Simulation summary

## non-crystalline Al2O3 with OH, rearranged, then with added HF at an areal density of 3.6 nm⁻², recoil ejection of AlF from the surface, one trajectory at a recoil energy of 24.94 eV, collective outward-normal kick to AlF including bridging ligands, 5 Al-O and 1 F-Al surface bonds, Al 3.63 Å below the highest atom, 1.11 nm² cell, 0 K, departing species defined as the kicked atoms and any ligands hanging on them, excluding any that split off
r2SCAN molecular dynamics results
remark: a learned potential made the glass
decelerating force on the departing fragment at 52.89 fs: 4.89 eV/Å
decelerating force on the departing fragment at 68.97 fs: 2.15 eV/Å
decelerating force on the departing fragment at 90.73 fs: 1.54 eV/Å
decelerating force on the departing fragment at 127.37 fs: -0.59 eV/Å

## (110)-oriented aluminum with 4.4 × 10¹⁴ bromine atoms/cm² added to its bare surface, recoil ejection of Br from the surface, kick along the outward normal to the Br atom, which has 1 Br-Al bond to the surface and is outermost, 0.90 nm² cell at 0 K, one trajectory after a recoil of 3.873 eV, the departing fragment being the kicked atoms with any ligands that hung on them, less any that have broken away
r2SCAN molecular dynamics results
decelerating force on the departing fragment at 17.29 fs: 1.78 eV/Å
decelerating force on the departing fragment at 38.02 fs: 1.76 eV/Å
decelerating force on the departing fragment at 61.34 fs: 1.77 eV/Å
decelerating force on the departing fragment at 95.81 fs: 2.00 eV/Å
decelerating force on the departing fragment at 149.57 fs: -1.87 eV/Å
decelerating force on the departing fragment at 180.74 fs: 1.99 eV/Å